| Compound | Space group | Case | Theory | Energy relative to the unstrained cell [meV/atom] | Uniaxial stress, positive in tension [GPa] |
|---|---|---|---|---|---|
| Hg5CdTe6 | P3m1, No. 156 | uniaxial [0001] strain of +1.6% | GGA-PBEsol | 1.451 | 0.858 |